{"formula": "cubic CsClO4", "sg": "F-43m, #216", "case": "gap: HSE06", "xc": "the Bethe-Salpeter equation (on r2SCAN's bands)", "BSE binding energy of the lowest singlet exciton [eV]": 2.313, "splitting between the lowest singlet and the lowest bright exciton [meV]": 1021, "total oscillator strength of the first bright excitonic transition [per nm³]": 3.38, "lowest bright exciton oscillator strength for optimally polarised light [per nm³]": 3.4, "exciton singlet–triplet splitting [meV]": 729.7}
{"formula": "BaCd2TlSb3", "sg": "Imm2", "case": "gap: HSE06", "xc": "the Bethe-Salpeter equation (on r2SCAN's bands)", "BSE binding energy of the lowest singlet exciton [eV]": 0.036}
{"formula": "Li2ZnB2O5", "sg": "P21", "xc": "the Bethe-Salpeter equation (on r2SCAN's bands)", "BSE binding energy of the lowest singlet exciton [eV]": 0.734, "offset above S1 of the lowest singlet exciton that is not optically dark [meV]": 0.000, "exciton singlet–triplet splitting [meV]": 309.7}
{"formula": "Tl3BaBr5", "sg": "P2_12_12_1, #19", "case": "gap: HSE06", "xc": "the Bethe-Salpeter equation (on r2SCAN's bands)", "BSE binding energy of the lowest singlet exciton [eV]": 0.498, "splitting between the lowest singlet and the lowest bright exciton [meV]": 21, "offset above S1 of the lowest singlet exciton that is not optically dark [meV]": 21, "total oscillator strength of the first bright excitonic transition [per nm³]": 0.33, "lowest bright exciton oscillator strength for optimally polarised light [per nm³]": 1.0, "exciton singlet–triplet splitting [meV]": 186.7}
{"formula": "RbSrCl3", "sg": "Pnma", "xc": "the Bethe-Salpeter equation (on r2SCAN's bands)", "BSE binding energy of the lowest singlet exciton [eV]": 0.990, "splitting between the lowest singlet and the lowest bright exciton [meV]": 19, "offset above S1 of the lowest singlet exciton that is not optically dark [meV]": 19}
{"formula": "quartz (SiO2)", "sg": "P3_221, #154", "xc": "the Bethe-Salpeter equation (on r2SCAN's bands)", "BSE binding energy of the lowest singlet exciton [eV]": 1.229, "splitting between the lowest singlet and the lowest bright exciton [meV]": 1046, "offset above S1 of the lowest singlet exciton that is not optically dark [meV]": 0.000, "exciton singlet–triplet splitting [meV]": 246.4, "expt.": "exciton binding energy 0.6 eV (α-quartz, single crystal, approximate, absorption edge minus first exciton peak)"}
{"formula": "Cs3NaLiF5", "sg": "Cm", "xc": "the Bethe-Salpeter equation (on r2SCAN's bands)", "BSE binding energy of the lowest singlet exciton [eV]": 1.459, "splitting between the lowest singlet and the lowest bright exciton [meV]": 0.000, "total oscillator strength of the first bright excitonic transition [per nm³]": 0.81, "lowest bright exciton oscillator strength for optimally polarised light [per nm³]": 2.4, "exciton singlet–triplet splitting [meV]": 154.3}
{"formula": "Sr2GaTaO6", "sg": "R-3", "case": "gap: HSE06", "xc": "the Bethe-Salpeter equation (on r2SCAN's bands)", "BSE binding energy of the lowest singlet exciton [eV]": 1.038, "splitting between the lowest singlet and the lowest bright exciton [meV]": 566, "total oscillator strength of the first bright excitonic transition [per nm³]": 0.98, "lowest bright exciton oscillator strength for optimally polarised light [per nm³]": 2.9, "exciton singlet–triplet splitting [meV]": 247.9}
{"formula": "ThSiO4", "sg": "I4_1/a, #88", "xc": "the Bethe-Salpeter equation (on r2SCAN's bands)", "BSE binding energy of the lowest singlet exciton [eV]": 1.163, "splitting between the lowest singlet and the lowest bright exciton [meV]": 52, "offset above S1 of the lowest singlet exciton that is not optically dark [meV]": 0.000, "total oscillator strength of the first bright excitonic transition [per nm³]": 0.34, "lowest bright exciton oscillator strength for optimally polarised light [per nm³]": 0.5, "exciton singlet–triplet splitting [meV]": 39.1}
{"formula": "Ca2ScSbO6", "sg": "R3, #146", "xc": "the Bethe-Salpeter equation (on r2SCAN's bands)", "BSE binding energy of the lowest singlet exciton [eV]": 0.677, "splitting between the lowest singlet and the lowest bright exciton [meV]": 341, "offset above S1 of the lowest singlet exciton that is not optically dark [meV]": 0.000, "total oscillator strength of the first bright excitonic transition [per nm³]": 0.15, "lowest bright exciton oscillator strength for optimally polarised light [per nm³]": 0.2, "exciton singlet–triplet splitting [meV]": 143.3}
{"formula": "Sr2NbO3N", "sg": "Cmc2_1, #36", "xc": "the Bethe-Salpeter equation (on r2SCAN's bands)", "BSE binding energy of the lowest singlet exciton [eV]": 0.378, "splitting between the lowest singlet and the lowest bright exciton [meV]": 0.000, "offset above S1 of the lowest singlet exciton that is not optically dark [meV]": 0.000, "total oscillator strength of the first bright excitonic transition [per nm³]": 0.73, "lowest bright exciton oscillator strength for optimally polarised light [per nm³]": 2.2, "exciton singlet–triplet splitting [meV]": 121.1}
{"formula": "ThOF2", "sg": "P21/m", "case": "gap: HSE06", "xc": "the Bethe-Salpeter equation (on r2SCAN's bands)", "BSE binding energy of the lowest singlet exciton [eV]": 1.838, "splitting between the lowest singlet and the lowest bright exciton [meV]": 51, "total oscillator strength of the first bright excitonic transition [per nm³]": 0.94, "lowest bright exciton oscillator strength for optimally polarised light [per nm³]": 2.8, "exciton singlet–triplet splitting [meV]": 71.0}
{"formula": "CaO2", "sg": "C2/c, #15", "xc": "the Bethe-Salpeter equation (on r2SCAN's bands)", "BSE binding energy of the lowest singlet exciton [eV]": 1.911, "splitting between the lowest singlet and the lowest bright exciton [meV]": 1298, "offset above S1 of the lowest singlet exciton that is not optically dark [meV]": 0.000, "total oscillator strength of the first bright excitonic transition [per nm³]": 0.23, "lowest bright exciton oscillator strength for optimally polarised light [per nm³]": 0.7, "exciton singlet–triplet splitting [meV]": 1069.0}
{"formula": "BaSO4", "sg": "Pnma", "xc": "the Bethe-Salpeter equation (on r2SCAN's bands)", "BSE binding energy of the lowest singlet exciton [eV]": 1.245, "splitting between the lowest singlet and the lowest bright exciton [meV]": 23, "offset above S1 of the lowest singlet exciton that is not optically dark [meV]": 23, "total oscillator strength of the first bright excitonic transition [per nm³]": 0.44, "lowest bright exciton oscillator strength for optimally polarised light [per nm³]": 1.3}
{"formula": "Y6PtI10", "sg": "P-1, #2", "case": "gap: HSE06", "xc": "the Bethe-Salpeter equation (on r2SCAN's bands)", "BSE binding energy of the lowest singlet exciton [eV]": 0.359, "splitting between the lowest singlet and the lowest bright exciton [meV]": 179, "offset above S1 of the lowest singlet exciton that is not optically dark [meV]": 0.000}
{"formula": "Tl(PF6)Ar2", "sg": "Fm-3m, #225", "case": "gap: HSE06", "xc": "the Bethe-Salpeter equation (on r2SCAN's bands)", "BSE binding energy of the lowest singlet exciton [eV]": 2.162, "exciton singlet–triplet splitting [meV]": 2104.3}
{"formula": "Ra4TiSi3O12", "sg": "P1, #1", "xc": "the Bethe-Salpeter equation (on r2SCAN's bands)", "BSE binding energy of the lowest singlet exciton [eV]": 1.952, "splitting between the lowest singlet and the lowest bright exciton [meV]": 1130, "offset above S1 of the lowest singlet exciton that is not optically dark [meV]": 0.000, "total oscillator strength of the first bright excitonic transition [per nm³]": 0.10, "lowest bright exciton oscillator strength for optimally polarised light [per nm³]": 0.3, "exciton singlet–triplet splitting [meV]": 142.4}
{"formula": "NbOF3", "sg": "I4", "case": "gap: HSE06", "xc": "the Bethe-Salpeter equation (on r2SCAN's bands)", "BSE binding energy of the lowest singlet exciton [eV]": 2.240, "splitting between the lowest singlet and the lowest bright exciton [meV]": 344, "total oscillator strength of the first bright excitonic transition [per nm³]": 0.14, "lowest bright exciton oscillator strength for optimally polarised light [per nm³]": 0.4, "exciton singlet–triplet splitting [meV]": 315.1}
{"formula": "CdS2O7", "sg": "P21", "case": "gap: HSE06", "xc": "the Bethe-Salpeter equation (on r2SCAN's bands)", "BSE binding energy of the lowest singlet exciton [eV]": 1.252, "exciton singlet–triplet splitting [meV]": 199.7}
{"formula": "CaHg2F6", "sg": "P-62m, #189", "case": "gap: HSE06", "xc": "the Bethe-Salpeter equation (on r2SCAN's bands)", "BSE binding energy of the lowest singlet exciton [eV]": 0.499, "splitting between the lowest singlet and the lowest bright exciton [meV]": 120, "total oscillator strength of the first bright excitonic transition [per nm³]": 0.14, "lowest bright exciton oscillator strength for optimally polarised light [per nm³]": 0.2}
{"formula": "Rb3LaI6", "sg": "R3", "case": "gap: HSE06", "xc": "the Bethe-Salpeter equation (on r2SCAN's bands)", "BSE binding energy of the lowest singlet exciton [eV]": 1.797, "splitting between the lowest singlet and the lowest bright exciton [meV]": 59, "total oscillator strength of the first bright excitonic transition [per nm³]": 0.14, "lowest bright exciton oscillator strength for optimally polarised light [per nm³]": 0.2, "exciton singlet–triplet splitting [meV]": 26.7}
{"formula": "HfW2O8", "sg": "C2/c", "xc": "the Bethe-Salpeter equation (on r2SCAN's bands)", "BSE binding energy of the lowest singlet exciton [eV]": 1.128, "splitting between the lowest singlet and the lowest bright exciton [meV]": 90, "offset above S1 of the lowest singlet exciton that is not optically dark [meV]": 1, "total oscillator strength of the first bright excitonic transition [per nm³]": 0.16, "lowest bright exciton oscillator strength for optimally polarised light [per nm³]": 0.5, "exciton singlet–triplet splitting [meV]": 343.2}
{"formula": "M-fergusonite LuNbO4", "xc": "the Bethe-Salpeter equation (on r2SCAN's bands)", "BSE binding energy of the lowest singlet exciton [eV]": 1.014, "splitting between the lowest singlet and the lowest bright exciton [meV]": 485, "offset above S1 of the lowest singlet exciton that is not optically dark [meV]": 82, "total oscillator strength of the first bright excitonic transition [per nm³]": 0.25, "lowest bright exciton oscillator strength for optimally polarised light [per nm³]": 0.8, "exciton singlet–triplet splitting [meV]": 140.4}
{"formula": "HeAl2F6", "sg": "Fd-3m, #227", "xc": "the Bethe-Salpeter equation (on r2SCAN's bands)", "BSE binding energy of the lowest singlet exciton [eV]": 2.672, "splitting between the lowest singlet and the lowest bright exciton [meV]": 411, "total oscillator strength of the first bright excitonic transition [per nm³]": 12.74, "lowest bright exciton oscillator strength for optimally polarised light [per nm³]": 12.7, "exciton singlet–triplet splitting [meV]": 343.4}